Relaxed structures from a DFT study of an O vacancy near the interface of Al2O3 on As-terminated GaAs(001)

They can include metastable forms and reference structures, such as a clean host or a free molecule. Learned potentials proposed many of the starting structures, and made any amorphous part.

A periodic cell (Al56As56Ga48H4O77, charge -1, net moment 1 μB), relaxed in HSE06:
241
Lattice="11.3358 0 0 0 11.3358 0 -0.0883 -0.3394 31.3893" pbc="T T T"
As 9.628 3.477 0.029
As 3.633 3.534 0.258
As 1.112 6.518 0.257
As 7.547 7.328 0.299
As 0.866 0.397 0.376
H 0.048 5.464 0.517
As 10.33 10.034 0.545
As 4.862 10.158 0.736
As 6.56 0.584 0.916
Ga 8.585 5.293 1.382
Ga 11.169 2.534 1.611
Ga 5.383 2.687 1.743
Ga 2.711 5.281 1.684
Ga 0.04 8.071 1.794
Ga 5.902 8.178 1.871
Ga 2.757 11.021 1.88
Ga 8.579 10.945 2.073
As 7.082 3.978 2.991
As 4.242 6.744 3.045
As 1.325 3.856 3.147
As 9.845 6.684 3.112
As 1.443 9.484 3.241
As 4.131 1.17 3.272
As 9.947 1.169 3.283
As 7.147 9.542 3.445
Ga 5.658 5.329 4.494
Ga 8.418 2.577 4.572
Ga 11.277 5.299 4.556
Ga 2.875 8.076 4.617
Ga 0.008 10.975 4.627
Ga 2.719 2.546 4.681
Ga 8.555 8.046 4.714
Ga 5.61 11.043 4.658
As 7.059 1.122 6.023
As 9.862 3.928 6.028
As 4.236 3.953 5.994
As 1.403 6.685 5.998
As 7.036 6.682 6.043
As 4.222 9.564 6.036
As 1.381 1.056 6.076
As 9.945 9.55 6.052
Ga 5.63 2.526 7.436
Ga 0.027 8.128 7.444
Ga 5.653 8.155 7.449
Ga 8.486 10.994 7.43
Ga 11.275 2.482 7.451
Ga 2.82 5.32 7.461
Ga 8.463 5.306 7.483
Ga 2.814 10.978 7.484
As 4.244 1.087 8.859
As 9.883 1.062 8.88
As 1.388 3.886 8.858
As 7.047 3.896 8.89
As 9.909 6.74 8.853
As 4.23 6.753 8.873
As 1.404 9.541 8.882
As 7.075 9.574 8.855
Ga 2.814 2.483 10.297
Ga 8.465 2.478 10.309
Ga 5.653 5.345 10.298
Ga 11.305 5.307 10.281
Ga 2.819 8.149 10.323
Ga 8.496 8.15 10.284
Ga 11.301 10.947 10.288
Ga 5.674 11.015 10.284
As 1.396 1.027 11.67
As 7.096 1.053 11.745
As 4.238 3.933 11.697
As 9.847 3.94 11.704
As 1.396 6.697 11.708
As 7.096 6.735 11.72
As 4.246 9.606 11.685
As 9.876 9.552 11.731
Ga 11.255 2.441 13.013
Ga 5.697 2.55 13.102
Ga 11.274 8.075 13.113
Ga 5.699 8.218 13.077
Ga 2.835 10.998 13.146
Ga 2.819 5.311 13.17
Ga 8.458 5.325 13.245
Ga 8.495 10.965 13.227
As 1.367 3.765 14.424
As 9.958 1.08 14.545
As 4.27 1.17 14.479
As 4.313 6.813 14.495
As 1.39 9.48 14.46
As 7.042 9.53 14.63
As 7.049 3.876 14.672
As 9.916 6.727 14.665
Ga 11.243 5.034 15.906
Ga 2.866 8.193 15.928
Ga 0.118 10.96 15.914
Ga 5.647 11.109 15.933
Ga 2.806 2.482 15.974
Ga 5.522 5.31 16.023
Ga 8.535 2.416 16.098
Ga 8.542 8.205 16.149
As 1.952 6.067 16.976
As 9.549 10.17 17.146
As 3.707 10.19 17.211
As 1.866 0.608 17.375
As 3.708 4.346 17.405
As 10.157 3.57 17.496
As 7.091 6.649 17.505
As 7.016 1.028 17.551
H 5.92 2.12 17.692
H 1.522 6.349 18.392
Al 8.739 5.189 18.602
Al 9.986 9.856 19.434
Al 4.162 10.109 19.641
O 9.778 6.082 19.709
Al 6.464 7.488 19.735
O 10.861 8.357 19.947
O 5.244 0.257 20.127
O 8.208 4.303 20.144
O 8.37 10.114 20.142
O 2.416 10.405 20.133
Al 7.185 0.073 20.317
O 2.688 1.997 20.277
O 2.141 7.487 20.26
Al 1.417 0.591 20.441
O 5.456 3.268 20.427
O 5.088 6.377 20.404
Al 1.145 9.083 20.396
O -0.047 10.689 20.467
O 8.205 1.561 20.573
Al 4.409 1.801 20.568
O 0.222 1.977 20.629
Al 3.921 7.761 20.599
O 0.369 4.628 20.654
Al 7.227 3.054 20.799
O 2.846 4.679 20.827
Al 1.563 5.909 20.834
O 7.829 7.652 20.84
Al 9.901 4.737 20.939
Al 9.63 7.401 20.938
Al 1.532 3.271 20.961
Al 4.596 4.788 21.111
Al 9.944 1.638 21.289
Al 7.856 9.202 21.831
O 9.672 3.25 22.071
O 7.185 10.892 22.142
O 9.779 6.032 22.192
O 9.596 8.901 22.174
O 1.034 9.075 22.173
O 1.748 0.636 22.307
O 4.374 1.708 22.347
O 3.756 7.717 22.404
Al 10.898 10.138 22.381
O 10.105 0.42 22.541
O 1.321 6.375 22.547
O 6.995 2.912 22.584
O 4.862 4.564 22.836
O 1.473 3.45 22.914
Al 3.387 0.398 23.026
Al 2.079 7.936 22.981
O 4.101 10.237 23.02
O 6.678 8.506 23.163
Al 4.93 8.793 23.223
Al 5.428 2.636 23.415
Al 8.547 3.057 23.414
Al 1.332 1.809 23.585
Al 1.309 5.063 23.717
Al 7.502 0.223 23.751
Al 9.543 5.925 23.906
O 11.184 10.338 24.195
O 8.611 1.559 24.255
O 6 0.939 24.362
O 8.487 4.506 24.368
Al 10.029 0.42 24.527
O 2.731 1.142 24.508
O 8.759 7.379 24.466
O -0.046 1.809 24.625
Al 4.605 5.072 24.572
O 2.765 5.587 24.601
O 8.645 10.428 24.583
O 11.098 5.353 24.672
O 2.058 8.485 24.655
Al 6.733 7.67 24.804
O 4.949 3.337 24.931
O 4.925 8.238 24.914
O 6.285 5.939 25.025
Al 9.12 8.891 25.315
Al 0.778 9.518 25.376
Al 7.498 4.896 25.828
Al 3.491 8.998 25.768
Al 5.6 0.366 25.986
O 4.238 10.594 25.978
Al 2.845 0.537 26.181
O 7.576 8.519 26.253
O 10.732 8.748 26.28
Al -0.019 1.983 26.395
Al 2.739 6.03 26.373
O 1.892 10.35 26.387
O 10.296 0.532 26.526
O 4.157 5.044 26.491
Al 10.826 5.113 26.491
O 8.994 5.602 26.611
Al 4.734 3.39 26.704
O 4.458 1.524 26.829
O 1.703 1.864 26.83
O 6.968 0.061 26.929
O 3.168 7.687 26.95
O 10.633 3.463 27
O 6.555 3.835 26.952
O 1.143 5.612 26.966
Al 7.723 8.406 27.973
Al 11.122 8.695 28.086
Al 10.334 0.327 28.285
O 3.765 3.156 28.415
Al 8.834 5.648 28.383
O 7.434 6.745 28.487
Al 6.94 0.136 28.637
Al 1.732 2.361 28.567
O 9.415 8.611 28.608
Al 4.452 1.403 28.728
Al 6.803 3.579 28.722
O 10.553 5.511 28.664
O 1.042 7.629 28.672
Al 2.961 7.719 28.739
O 0.194 10.345 28.668
O 11.219 1.77 28.759
O 8.465 4.032 28.891
Al 1.053 5.747 28.888
O 5.145 -0.231 29.006
O 6.236 1.936 28.986
O 8.802 0.021 29.114
O 2.671 0.895 29.072
Al 10.57 3.54 29.06
O 1.084 3.902 29.145
O 2.914 5.913 29.07
O 7.119 9.537 29.209
O 4.844 7.801 29.283
O 5.661 4.874 29.391
O 2.942 9.433 29.373
Al 1.752 10.752 29.545
Al 3.904 4.499 29.613
Al 6.111 6.583 29.726
Al 4.753 9.553 29.731
Al 8.806 9.732 29.94
H 6.849 0.416 30.851

A periodic cell (Al56As56Ga48H4O77, charge -2), relaxed in HSE06:
241
Lattice="11.3358 0 0 0 11.3358 0 -0.0883 -0.3394 31.3893" pbc="T T T"
As 9.621 3.485 0.052
As 3.622 3.547 0.263
As 1.115 6.537 0.261
As 7.541 7.332 0.306
As 0.86 0.399 0.376
H 0.049 5.481 0.508
As 10.317 10.041 0.552
As 4.849 10.158 0.747
As 6.546 0.588 0.922
Ga 8.575 5.301 1.39
Ga 11.166 2.532 1.617
Ga 5.372 2.694 1.743
Ga 2.703 5.292 1.689
Ga 0.029 8.082 1.796
Ga 5.896 8.182 1.876
Ga 2.745 11.028 1.883
Ga 8.569 10.953 2.076
As 7.07 3.986 2.995
As 9.837 6.694 3.116
As 4.234 6.753 3.051
As 1.317 3.864 3.15
As 1.433 9.492 3.247
As 4.12 1.178 3.274
As 9.937 1.175 3.29
As 7.139 9.55 3.449
Ga 5.649 5.338 4.498
Ga 8.409 2.588 4.573
Ga 11.269 5.309 4.557
Ga 2.867 8.086 4.621
Ga 0 10.983 4.632
Ga 2.711 2.556 4.683
Ga 8.549 8.056 4.717
Ga 5.601 11.053 4.658
As 7.05 1.133 6.022
As 9.852 3.94 6.027
As 4.227 3.963 5.995
As 1.395 6.694 5.998
As 7.028 6.694 6.043
As 4.214 9.576 6.036
As 1.373 1.066 6.077
As 9.937 9.56 6.055
Ga 5.623 2.538 7.437
Ga 0.021 8.138 7.447
Ga 8.479 11.007 7.429
Ga 11.267 2.494 7.451
Ga 2.812 5.331 7.462
Ga 8.454 5.319 7.485
Ga 5.647 8.17 7.451
Ga 2.808 10.99 7.486
As 4.238 1.101 8.858
As 9.876 1.075 8.874
As 1.38 3.899 8.854
As 7.038 3.909 8.888
As 4.224 6.765 8.868
As 9.902 6.752 8.851
As 1.4 9.553 8.881
As 7.067 9.592 8.854
Ga 2.807 2.497 10.296
Ga 8.459 2.491 10.306
Ga 11.296 5.318 10.281
Ga 5.643 5.358 10.299
Ga 2.818 8.162 10.323
Ga 8.491 8.168 10.282
Ga 5.67 11.037 10.29
Ga 11.297 10.964 10.286
As 1.391 1.042 11.666
As 7.089 1.08 11.749
As 4.224 3.948 11.694
As 9.842 3.946 11.698
As 1.393 6.707 11.697
As 7.091 6.75 11.707
As 4.242 9.622 11.679
As 9.871 9.574 11.722
Ga 11.251 2.453 13.021
Ga 5.686 2.58 13.115
Ga 11.278 8.097 13.097
Ga 5.701 8.236 13.071
Ga 2.831 11.015 13.146
Ga 2.801 5.318 13.176
Ga 8.451 5.337 13.232
Ga 8.495 10.99 13.226
As 1.356 3.769 14.441
As 4.268 1.178 14.477
As 4.295 6.835 14.468
As 1.387 9.497 14.451
As 9.959 1.096 14.555
As 9.93 6.73 14.623
As 7.053 9.548 14.61
As 7.032 3.925 14.673
Ga 11.227 5.054 15.918
Ga 2.867 8.211 15.92
Ga 0.117 10.962 15.928
Ga 5.645 11.107 15.929
Ga 2.814 2.487 15.99
Ga 5.509 5.388 16.036
Ga 8.515 2.446 16.082
Ga 8.539 8.168 16.102
As 1.942 6.092 16.968
As 9.565 10.106 17.155
As 3.741 10.156 17.226
As 1.897 0.577 17.384
As 3.702 4.372 17.402
As 7.028 1.036 17.512
As 10.048 3.671 17.501
As 7.014 6.807 17.516
H 5.944 2.136 17.663
H 1.533 6.405 18.383
Al 8.589 5.28 18.634
Al 6.801 8.559 19.347
Al 10.161 9.861 19.428
O 9.707 6.114 19.697
Al 4.337 10.074 19.674
O 10.958 8.33 19.979
O 5.228 0.307 20.123
O 8.148 4.306 20.134
Al 7.199 -0.026 20.196
O 2.568 10.365 20.172
O 2.66 1.977 20.284
O 2.21 7.455 20.279
O 8.733 10.364 20.292
O 5.407 3.228 20.44
O 4.972 6.206 20.42
Al 1.274 9.053 20.432
Al 1.486 0.552 20.457
O 8.138 1.558 20.544
O 0.126 10.633 20.463
Al 4.374 1.778 20.592
O 0.2 1.92 20.618
Al 4.039 7.625 20.59
O 0.316 4.639 20.656
O 7.888 7.955 20.657
Al 7.175 3.037 20.784
Al 1.566 5.89 20.842
Al 1.462 3.244 20.949
O 2.764 4.586 20.851
Al 9.843 4.737 20.904
Al 9.635 7.439 20.909
Al 4.525 4.723 21.121
Al 9.887 1.584 21.24
Al 7.991 9.285 21.895
O 9.638 3.222 22.026
O 7.175 10.873 22.138
O 9.706 6.033 22.162
O 9.689 8.852 22.249
O 1.119 9.064 22.208
O 1.762 0.59 22.326
O 4.341 1.679 22.374
O 3.805 7.693 22.431
Al 10.979 10.12 22.377
O 10.146 0.392 22.52
O 6.961 2.911 22.584
O 1.337 6.367 22.562
O 1.433 3.417 22.923
O 4.787 4.471 22.866
Al 2.141 7.913 23.007
Al 3.396 0.355 23.064
O 6.756 8.473 23.143
O 4.141 10.208 23.121
Al 5.005 8.767 23.184
Al 5.38 2.67 23.39
Al 8.526 3.034 23.375
Al 1.323 1.773 23.582
Al 7.463 0.207 23.745
Al 1.312 5.034 23.705
Al 9.539 5.894 23.874
O 8.597 1.531 24.214
O 11.197 10.326 24.201
O 5.969 0.882 24.385
O 8.503 4.467 24.364
Al 10.02 0.399 24.467
O 2.712 1.113 24.533
O 8.768 7.336 24.481
O -0.063 1.782 24.62
Al 4.599 5.034 24.588
O 2.754 5.561 24.62
O 8.644 10.406 24.555
O 11.093 5.328 24.653
O 2.107 8.511 24.69
Al 6.8 7.62 24.772
O 5.011 8.198 24.894
O 4.971 3.303 24.96
O 6.298 5.895 25.014
Al 9.144 8.877 25.293
Al 0.801 9.537 25.398
Al 3.596 8.897 25.722
Al 7.504 4.851 25.817
Al 5.55 0.302 25.989
O 4.167 10.534 26.034
Al 2.791 0.524 26.213
O 7.605 8.497 26.242
O 10.74 8.731 26.274
Al -0.044 1.967 26.377
Al 2.729 5.988 26.389
O 10.255 0.54 26.548
O 4.154 5.011 26.503
Al 10.814 5.082 26.457
O 1.742 10.455 26.481
O 8.993 5.569 26.615
Al 4.739 3.354 26.718
O 4.43 1.482 26.841
O 1.674 1.9 26.844
O 6.917 -0.007 26.94
O 3.193 7.65 26.943
O 10.622 3.447 27.013
O 6.562 3.814 26.966
O 1.119 5.594 26.968
Al 7.728 8.398 27.96
Al 11.117 8.695 28.073
Al 10.31 0.327 28.295
O 3.801 3.143 28.425
Al 8.828 5.633 28.383
O 7.434 6.737 28.49
Al 6.921 0.112 28.642
Al 1.673 2.339 28.583
O 9.413 8.598 28.609
Al 4.437 1.388 28.729
Al 6.801 3.561 28.73
O 10.537 5.502 28.709
O 1.039 7.621 28.655
Al 2.951 7.705 28.729
O 0.148 10.333 28.714
O 11.19 1.762 28.81
O 8.464 4.015 28.904
Al 1.034 5.736 28.88
O 5.128 -0.241 29.042
O 6.236 1.914 28.987
O 8.777 0.012 29.126
O 2.647 0.892 29.077
Al 10.546 3.542 29.072
O 2.901 5.896 29.056
O 1.07 3.896 29.161
O 7.112 9.512 29.212
O 4.829 7.787 29.296
O 5.667 4.868 29.405
O 2.925 9.419 29.376
Al 1.733 10.74 29.527
Al 3.907 4.492 29.605
Al 6.112 6.579 29.727
Al 4.73 9.538 29.743
Al 8.799 9.716 29.935
H 6.835 0.419 30.859

A periodic cell (Al112As112Ga96H8O155), relaxed in HSE06:
483
Lattice="11.3358 11.3358 0 -11.3358 11.3358 0 -0.0883 -0.3394 31.3893" pbc="T T T"
As -1.701 3.484 0.023
As -1.701 14.811 0.037
As 1.114 6.514 0.25
As -3.799 7.336 0.299
As -7.702 14.867 0.259
As 3.628 14.879 0.255
As 1.121 17.863 0.251
As -3.79 18.662 0.306
As -10.47 11.745 0.373
As 0.87 11.749 0.381
H 0.043 5.462 0.5
As -1.008 10.031 0.548
H 0.049 16.808 0.486
As -1.014 21.366 0.541
As -6.479 10.155 0.732
As 4.866 10.161 0.736
As -4.772 11.925 0.91
As 6.567 11.934 0.911
Ga -2.758 5.298 1.383
Ga -2.756 16.625 1.391
Ga -0.172 2.535 1.618
Ga -0.171 13.873 1.63
Ga 2.713 5.281 1.686
Ga -5.954 14.018 1.747
Ga 5.378 14.027 1.74
Ga 2.707 16.623 1.688
Ga 0.042 8.073 1.792
Ga 0.039 19.407 1.794
Ga -5.442 8.182 1.873
Ga 5.9 8.18 1.872
Ga -8.581 11.024 1.874
Ga 2.759 11.027 1.877
Ga -2.76 10.945 2.071
Ga 8.575 10.946 2.069
As 4.238 6.746 3.046
As -4.262 15.314 2.997
As 7.073 15.319 2.991
As 4.235 18.083 3.048
As 1.325 3.86 3.147
As -1.491 6.686 3.109
As -1.491 18.02 3.114
As 1.444 9.487 3.24
As 1.326 15.199 3.154
As 1.44 20.824 3.24
As -7.213 12.507 3.275
As -1.401 12.503 3.293
As 4.126 12.512 3.275
As 9.936 12.505 3.287
As -4.192 9.541 3.446
As 7.146 9.542 3.447
Ga -5.686 16.666 4.502
Ga 5.65 16.668 4.501
Ga -0.064 5.3 4.56
Ga 2.87 8.077 4.621
Ga 0.002 10.973 4.629
Ga -2.931 13.912 4.581
Ga 8.405 13.914 4.574
Ga -0.065 16.636 4.568
Ga 2.867 19.415 4.622
Ga 0.001 22.311 4.628
Ga -2.782 8.047 4.715
Ga -5.733 11.042 4.658
Ga 5.604 11.043 4.657
Ga -8.625 13.881 4.686
Ga 2.712 13.882 4.688
Ga -2.782 19.383 4.718
As -1.484 3.929 6.03
As -4.304 6.686 6.046
As 1.394 6.687 6.003
As -7.121 9.565 6.042
As 4.216 9.565 6.041
As -4.289 12.456 6.033
As 7.049 12.458 6.03
As -7.111 15.288 6.001
As -1.484 15.263 6.037
As 4.226 15.29 6.002
As -4.304 18.02 6.049
As 1.395 18.024 6.008
As -1.399 9.55 6.059
As -9.965 12.392 6.082
As 1.371 12.392 6.083
As -1.397 20.887 6.06
Ga -2.86 10.992 7.437
Ga 8.477 10.994 7.435
Ga -5.717 13.861 7.445
Ga 5.62 13.862 7.443
Ga -0.073 2.482 7.455
Ga -2.882 5.306 7.487
Ga 2.807 5.319 7.467
Ga 0.016 8.126 7.451
Ga -5.692 8.156 7.455
Ga 5.643 8.154 7.455
Ga -8.531 10.977 7.488
Ga 2.804 10.976 7.488
Ga -0.072 13.815 7.462
Ga -2.884 16.641 7.494
Ga 2.81 16.657 7.471
Ga 0.017 19.464 7.455
As 1.375 3.886 8.868
As -1.44 6.74 8.862
As 4.216 6.751 8.885
As 1.391 9.54 8.892
As -4.272 9.574 8.869
As 7.065 9.572 8.865
As -7.103 12.421 8.871
As -1.465 12.395 8.894
As 4.232 12.422 8.869
As 9.872 12.399 8.89
As -4.303 15.231 8.903
As 1.378 15.223 8.871
As 7.037 15.233 8.898
As -1.436 18.073 8.867
As 4.222 18.09 8.886
As 1.396 20.878 8.894
Ga -0.048 5.305 10.286
Ga -2.855 8.146 10.295
Ga 2.801 8.146 10.33
Ga -0.049 10.942 10.3
Ga -5.674 11.015 10.295
Ga 5.661 11.013 10.287
Ga -8.536 13.816 10.302
Ga -2.884 13.813 10.32
Ga 2.803 13.819 10.304
Ga 8.452 13.813 10.315
Ga -0.041 16.642 10.295
Ga -5.703 16.676 10.309
Ga 5.644 16.68 10.307
Ga -2.854 19.482 10.292
Ga 2.81 19.486 10.332
Ga -0.044 22.286 10.294
As -1.503 3.94 11.718
As -4.25 6.729 11.741
As 1.374 6.694 11.723
As -7.099 9.604 11.702
As 4.228 9.604 11.693
As -9.951 12.364 11.688
As 1.38 12.365 11.682
As -7.121 15.263 11.717
As -1.501 15.274 11.722
As 4.229 15.268 11.711
As 1.391 18.031 11.725
As -4.254 18.062 11.732
As -1.471 20.888 11.738
As -1.479 9.547 11.751
As -4.258 12.393 11.763
As 7.079 12.388 11.755
Ga -0.098 2.441 13.022
Ga -0.092 13.778 13.031
Ga -0.09 8.059 13.13
Ga -5.65 8.212 13.092
Ga 5.676 8.208 13.074
Ga 2.82 11 13.143
Ga -5.659 13.886 13.123
Ga 5.685 13.883 13.113
Ga -0.073 19.413 13.117
Ga 2.78 5.296 13.18
Ga -8.508 11 13.154
Ga -2.856 10.97 13.234
Ga 8.481 10.963 13.22
Ga 2.816 16.645 13.183
Ga -2.891 5.315 13.26
Ga -2.896 16.653 13.256
As 1.362 15.101 14.443
As 1.333 3.755 14.469
As 4.282 6.799 14.494
As 1.359 9.492 14.461
As -7.087 12.509 14.509
As 4.24 12.517 14.492
As 4.313 18.138 14.524
As 1.383 20.817 14.469
As -4.313 9.542 14.641
As 7.023 9.527 14.622
As -1.397 12.419 14.565
As 9.947 12.406 14.554
As -1.445 6.707 14.709
As -4.305 15.21 14.7
As 7.039 15.2 14.696
As -1.431 18.056 14.67
Ga 2.81 8.161 15.893
Ga 0.1 10.967 15.927
Ga 5.629 11.107 15.905
Ga -0.102 16.373 15.914
Ga 2.854 19.526 15.931
Ga 0.108 22.285 15.92
Ga -0.13 5.008 15.971
Ga -5.704 11.112 15.955
Ga -8.551 13.813 16.009
Ga 2.796 13.835 16.007
Ga -5.858 16.639 16.023
Ga -2.804 8.24 16.15
Ga 8.513 13.721 16.098
Ga -2.81 13.755 16.122
Ga 5.533 16.644 16.056
Ga -2.8 19.55 16.124
As 1.921 6.054 17.011
As 1.942 17.404 16.996
As 3.658 10.187 17.145
As 9.522 10.178 17.133
As -7.657 10.194 17.223
As -1.781 10.171 17.181
As 3.678 4.352 17.44
As -9.486 11.925 17.409
As 1.858 11.929 17.404
As 3.694 15.701 17.439
As -4.237 6.688 17.526
As -1.198 14.925 17.515
As -4.279 18.003 17.496
As -1.202 3.464 17.583
As -4.31 12.339 17.584
As 6.997 12.338 17.552
H 5.914 13.431 17.738
H -5.406 13.419 17.777
H 1.488 6.352 18.427
H 1.491 17.669 18.414
Al -2.612 5.142 18.524
Al -2.635 16.532 18.589
Al -1.342 9.761 19.439
Al 9.999 9.875 19.405
Al 4.209 10.261 19.484
Al -7.165 10.114 19.633
Al 6.417 7.417 19.695
O -1.641 17.463 19.707
O -1.639 5.933 19.798
Al -4.525 6.441 19.946
O -0.477 19.699 19.937
O -3.824 4.722 20.021
O -0.437 8.241 19.952
O 5.077 8.746 19.988
O -3.006 9.993 20.118
O 8.383 10.224 20.11
O -6.045 11.544 20.125
O 5.25 11.637 20.078
O -3.144 15.634 20.144
O 2.544 10.291 20.179
O -8.883 10.367 20.157
Al 7.23 11.551 20.225
O 2.297 7.484 20.252
Al -4.095 11.384 20.285
O -8.584 13.303 20.258
O 2.655 13.302 20.275
O 2.205 18.833 20.253
Al 1.184 9.04 20.403
O 0.028 10.591 20.429
Al -9.891 11.92 20.388
Al 1.436 11.882 20.419
O -5.82 14.536 20.424
O 5.33 14.576 20.434
Al 1.158 20.404 20.385
O -0.017 22.037 20.425
O -6.227 6.252 20.5
O 5.184 6.267 20.467
O 8.181 13.092 20.479
O 0.267 2.018 20.608
O 0.541 4.648 20.594
Al -7.314 7.72 20.595
O -3.081 12.861 20.564
Al -6.869 13.081 20.572
Al 4.359 13.11 20.59
O 0.214 13.271 20.603
O 0.317 15.98 20.633
Al 4.004 7.566 20.723
O 2.967 4.645 20.847
Al 1.728 5.898 20.84
O 7.744 7.815 20.766
Al -4.057 14.344 20.809
Al 7.102 14.528 20.755
O 2.77 15.99 20.802
Al 1.532 17.26 20.796
O -3.518 7.53 20.908
Al 1.471 14.597 20.937
Al -1.477 16.105 20.931
Al -1.765 18.786 20.919
Al 1.642 3.244 20.959
Al -1.136 4.795 21.036
Al -1.686 7.374 20.989
Al 4.705 4.683 21.148
Al -1.381 1.697 21.196
Al 4.483 16.038 21.157
Al -1.379 12.974 21.299
Al -3.485 9.15 21.827
Al 7.863 9.319 21.817
O -1.726 3.351 21.922
O -1.727 8.889 22.133
O -4.12 10.86 22.117
O 7.185 11.001 22.078
O -1.667 14.592 22.063
O -1.753 20.294 22.13
O 1.056 9.016 22.175
O -1.63 17.411 22.175
O 1.023 20.41 22.155
O -1.378 6.062 22.253
O 1.734 11.933 22.295
O -9.583 11.989 22.276
O -6.937 13.023 22.349
Al -0.425 21.523 22.336
O -7.568 7.7 22.393
Al -0.404 10.11 22.39
O 4.354 13.023 22.359
O 1.427 6.353 22.536
O 3.812 7.729 22.45
O -1.196 11.723 22.51
O 10.102 11.817 22.453
O 6.958 14.315 22.542
O 1.31 17.712 22.516
O -4.314 14.2 22.587
O 1.493 3.462 22.898
O 1.439 14.773 22.887
O 4.787 15.847 22.861
O -6.411 15.861 22.866
Al 2.119 7.929 23.025
O -7.249 10.228 23.008
O 4.1 10.237 22.971
Al -7.955 11.728 23.016
Al 3.366 11.72 23.034
Al 2.08 19.27 22.954
O -4.672 8.494 23.147
O 6.699 8.587 23.16
Al -6.42 8.789 23.228
Al -2.815 3.113 23.337
Al 4.961 8.842 23.282
Al -5.871 13.917 23.447
Al 5.404 13.974 23.421
Al -2.77 14.387 23.428
Al 1.338 1.813 23.571
Al 1.316 13.132 23.569
Al 1.365 5.066 23.748
Al -3.811 11.535 23.731
Al 7.505 11.61 23.713
Al 1.295 16.399 23.695
Al -1.81 17.282 23.9
Al -1.736 5.944 23.964
O -0.142 21.737 24.144
O -0.128 10.316 24.195
O -2.699 12.869 24.233
O 8.622 12.95 24.171
O -2.827 4.534 24.322
O 6.01 12.303 24.346
O -2.555 7.4 24.441
O -5.31 12.249 24.357
O -2.848 15.845 24.364
O -2.585 18.751 24.45
O 8.651 10.474 24.535
Al -1.291 11.733 24.541
Al 10.03 11.802 24.502
O -8.604 12.481 24.491
O 2.712 12.473 24.5
O -0.048 1.848 24.598
Al 4.653 5.052 24.596
O 2.82 5.594 24.614
O -2.671 10.409 24.57
O -0.049 13.129 24.622
Al 4.583 16.396 24.592
O -0.25 16.703 24.644
O 2.744 16.918 24.591
O 2.051 19.833 24.624
O -0.181 5.368 24.699
O 2.082 8.486 24.679
Al -4.617 7.671 24.805
Al 6.767 7.689 24.805
O -6.414 8.242 24.915
O 4.958 8.263 24.944
O -6.355 14.647 24.949
O -5.05 5.933 24.996
O 4.963 14.667 24.95
O -5.026 17.291 25.021
Al -2.208 8.885 25.335
Al 9.117 8.936 25.302
Al 0.775 20.886 25.329
Al 0.792 9.515 25.403
Al -3.833 4.896 25.803
Al -7.864 9.01 25.761
Al 3.505 9.015 25.807
Al -3.825 16.236 25.836
O 4.253 10.616 25.936
O -7.094 10.596 25.961
Al -5.723 11.688 25.991
Al 5.611 11.728 25.978
O -3.758 8.507 26.247
O 7.59 8.555 26.246
Al -8.479 11.882 26.173
Al 2.854 11.888 26.183
O -0.607 20.127 26.241
O -0.593 8.742 26.292
O -9.439 10.359 26.349
Al -0.01 2.001 26.38
Al 2.792 6.028 26.401
O 1.925 10.344 26.397
Al -0.022 13.315 26.4
Al 2.725 17.371 26.367
O 4.208 5.038 26.497
Al -0.473 5.133 26.54
O -1.028 11.844 26.516
O 10.296 11.887 26.485
Al -0.512 16.448 26.472
O 4.152 16.389 26.477
O -2.339 5.61 26.57
O -2.333 16.958 26.6
Al -6.574 14.713 26.723
Al 4.741 14.737 26.722
O 1.713 1.877 26.81
O -6.866 12.851 26.828
O 4.458 12.865 26.826
O 1.704 13.203 26.824
O -4.354 11.378 26.929
O 6.984 11.42 26.912
O 6.568 15.186 26.946
O 3.156 19.029 26.933
O -0.701 3.472 26.986
O 1.198 5.602 26.973
O 3.203 7.69 26.967
O -0.716 14.801 26.969
O -4.753 15.167 26.955
O 1.132 16.949 26.951
Al -3.615 8.411 27.975
Al 7.733 8.414 27.968
Al -0.207 8.688 28.11
Al -0.206 20.043 28.059
Al -2.498 5.66 28.347
Al -1 11.65 28.285
Al 10.338 11.665 28.252
O -7.558 14.491 28.414
O 3.784 14.502 28.41
Al -2.493 16.995 28.379
O -3.9 6.746 28.475
O -3.896 18.088 28.477
Al 1.735 2.366 28.556
O -0.766 5.542 28.581
O -1.921 8.61 28.608
Al -4.391 11.466 28.64
Al 6.95 11.483 28.625
Al 1.72 13.694 28.565
O 1.039 18.968 28.649
O -1.91 19.956 28.588
O 0.202 21.691 28.638
O -0.114 1.771 28.725
O 1.062 7.628 28.676
O 0.205 10.343 28.67
Al -6.88 12.735 28.732
Al 4.458 12.747 28.731
O -0.127 13.109 28.729
Al -4.509 14.91 28.729
Al 6.821 14.924 28.719
O -0.78 16.85 28.663
Al 2.958 19.058 28.726
Al 2.981 7.721 28.758
O -2.845 4.041 28.867
Al 1.077 5.747 28.896
O -2.846 15.369 28.88
Al 1.05 17.084 28.879
Al -0.775 3.531 29.045
O -6.189 11.102 29.002
O 5.154 11.111 28.992
O -5.091 13.269 28.976
O 6.248 13.28 28.973
O 2.913 17.248 29.046
O 1.073 3.903 29.137
O 2.938 5.909 29.072
O -2.53 11.349 29.114
O 8.812 11.364 29.089
O -8.665 12.233 29.054
O 2.674 12.238 29.065
Al -0.78 14.884 29.062
O 1.076 15.237 29.131
O -4.219 9.535 29.209
O 7.128 9.547 29.198
O -6.495 7.802 29.267
O 4.856 7.806 29.289
O -8.398 9.437 29.359
O 2.956 9.441 29.374
O -5.653 16.205 29.39
O 5.671 16.212 29.383
Al -9.585 10.758 29.542
Al 3.928 4.494 29.621
Al 1.764 10.757 29.555
Al 3.911 15.843 29.612
Al -5.224 6.588 29.72
Al 6.122 6.584 29.729
Al -6.589 9.551 29.729
Al 4.768 9.561 29.734
Al 8.816 9.743 29.928
Al -2.537 9.725 29.952
H -4.484 11.765 30.846
H 6.858 11.761 30.845
